Simulation summary

According to transition-state theory on r²SCAN+rVV10, the reaction O-H* + MoCp2H2 → O-MoH(C5H5)2* + H2 (MoCp2H2 = bis(cyclopentadienyl)dihydridomolybdenum) on amorphous Al₂O₃ surface bearing 7.2 OH groups per nm² (1.11 nm² cell, gas at 10 Pa) (remark: this method missed its lab check on sticking probabilities; one patch of a glass that a learned potential made; the slab has a lower form; with estimated vibrations) has a common logarithm of the net per-site reaction rate in s⁻¹ at 150 °C, competition from other reactions ignored of -17.7, a common logarithm of the net per-site reaction rate in s⁻¹ at 250 °C, competition from other reactions ignored of -14.4, a common logarithm of the net per-site reaction rate in s⁻¹ at 350 °C, competition from other reactions ignored of -12.2 and a common logarithm of the net per-site reaction rate in s⁻¹ at 450 °C, competition from other reactions ignored of -10.6. According to transition-state theory on optB88-vdW//r²SCAN+rVV10, the reaction [CH3O3S]* + MoCl5 → Cl* + [CH3O3S]MoCl4* at a full inhibitor layer of methanesulfonic acid (bound by MeSO3H → CH3SO3* + ½ H2; 5.9 per nm²), less one molecule per cell, on clean (110) facet of Mo (1.54 nm² cell, gas at 10 Pa) (remark: not checked against measurements; each molecule is taken to wait as the bound ion; from a constrained structure, not a true saddle; the adsorbed precursor is ionized, so this holds only at about one per cell; the product can fall back, so it assumes a further step that takes 1 s; the reference layer relaxed to a lower form; the top may be a constrained point on the way into the layer; with estimated vibrations) has a common logarithm of the net per-site reaction rate in s⁻¹ at 250 °C, competition from other reactions ignored of -11.3, a common logarithm of the net per-site reaction rate in s⁻¹ at 400 °C, competition from other reactions ignored of -9.1 and a common logarithm of the net per-site reaction rate in s⁻¹ at 550 °C, competition from other reactions ignored of -7.7.